Computed values

* gaseous RuCp(dmpd), name: (cyclopentadienyl)(2,4-dimethylpentadienyl)ruthenium: ωB97X-D3(BJ) shortest Ru-C distance (center to ligand) 2.135 Å, longest Ru-C distance (center to ligand) 2.237 Å, Cp-Ru-dmpd angle 174 degrees
* gaseous Ru(cod)⁺, doublet, cation of: (1,5-cyclooctadiene)ruthenium: ωB97X-D3(BJ) shortest Ru-C distance (center to ligand) 2.075 Å, longest Ru-C distance (center to ligand) 2.089 Å
* gaseous RuCpCl(CO), name: carbonylchloro(cyclopentadienyl)ruthenium: ωB97X-D3(BJ) shortest Ru-C distance (center to ligand) 1.897 Å, longest Ru-C distance (center to ligand) 2.206 Å, Ru-Cl distance 2.275 Å, C-Ru-Cl angle 98 degrees, C-Ru-Cp angle 127 degrees, Cl-Ru-Cp angle 135 degrees
* gaseous Ru(CO)4(PMe3), name: tetracarbonyl(trimethylphosphine)ruthenium: ωB97X-D3(BJ) shortest Ru-C distance (center to ligand) 1.926 Å, longest Ru-C distance (center to ligand) 1.936 Å, Ru-P distance 2.324 Å, smallest C-Ru-C angle 93 degrees, largest C-Ru-C angle 120 degrees, smallest C-Ru-P angle 87 degrees
* gaseous Ru(EtCp)⁺, singlet, cation of: (ethylcyclopentadienyl)ruthenium: ωB97X-D3(BJ) shortest Ru-C distance (center to ligand) 2.085 Å, longest Ru-C distance (center to ligand) 2.095 Å
* gaseous Ru(CO)4(OH2)⁻, doublet, in loosely held pieces, anion of: aquatetracarbonylruthenium: ωB97X-D3(BJ) shortest Ru-C distance 1.860 Å
* gaseous Ru(CO)(CNMe), name: carbonyl(methyl isocyanide)ruthenium: ωB97X-D3(BJ) (remark: a ground state's spin is unsure) shortest Ru-C distance (center to ligand) 1.781 Å, longest Ru-C distance (center to ligand) 1.816 Å, C-Ru-C angle 87 degrees
* gaseous Ru(dmbd), name: (2,3-dimethylbutadiene)ruthenium: ωB97X-D3(BJ) shortest Ru-C distance (center to ligand) 2.041 Å, longest Ru-C distance (center to ligand) 2.054 Å
* gaseous Ru(CO)2(CNMe)⁻, doublet, anion of: dicarbonyl(methyl isocyanide)ruthenium: ωB97X-D3(BJ) shortest Ru-C distance (center to ligand) 1.839 Å, longest Ru-C distance (center to ligand) 1.878 Å, smallest C-Ru-C angle 97 degrees, largest C-Ru-C angle 125 degrees
* gaseous Ru(C2H4)(CO)4⁺, doublet, cation of: tetracarbonyl(ethylene)ruthenium: ωB97X-D3(BJ) shortest Ru-C distance (center to ligand) 1.948 Å, longest Ru-C distance (center to ligand) 2.437 Å, smallest C-Ru-C angle 90 degrees, largest C-Ru-C angle 172 degrees, smallest C-Ru-C2H4 angle 88 degrees, largest C-Ru-C2H4 angle 163 degrees
* gaseous Ru(PhEt)(chd)⁺, doublet, cation of: (1,3-cyclohexadiene)(ethylbenzene)ruthenium: ωB97X-D3(BJ) shortest Ru-C distance (center to ligand) 2.149 Å, longest Ru-C distance (center to ligand) 2.276 Å, PhEt-Ru-chd angle 163 degrees
* gaseous Ru(C4H6), name: (butadiene)ruthenium: ωB97X-D3(BJ) shortest Ru-C distance (center to ligand) 2.041 Å, longest Ru-C distance (center to ligand) 2.059 Å
* gaseous Ru(C6H6)(C4H6), name: (benzene)(butadiene)ruthenium: ωB97X-D3(BJ) shortest Ru-C distance (center to ligand) 2.116 Å, longest Ru-C distance (center to ligand) 2.217 Å, C4H6-Ru-C6H6 angle 174 degrees
* gaseous RuCp⁻, quintet, anion of: (cyclopentadienyl)ruthenium: ωB97X-D3(BJ) (remark: a ground state's spin is unsure) shortest Ru-C distance (center to ligand) 2.331 Å, longest Ru-C distance (center to ligand) 2.487 Å
* gaseous Ru(C6H6)2⁻, doublet, rearranged, anion of: bis(benzene)ruthenium: ωB97X-D3(BJ) (remark: the ion is at best metastable) shortest Ru-C distance 2.002 Å
* gaseous Ru(cod)(CO)3⁺, doublet, cation of: tricarbonyl(1,5-cyclooctadiene)ruthenium: ωB97X-D3(BJ) shortest Ru-C distance (center to ligand) 1.938 Å, longest Ru-C distance (center to ligand) 2.336 Å, smallest C-Ru-C angle 91 degrees, largest C-Ru-C angle 94 degrees, smallest C-Ru-cod angle 103 degrees, largest C-Ru-cod angle 132 degrees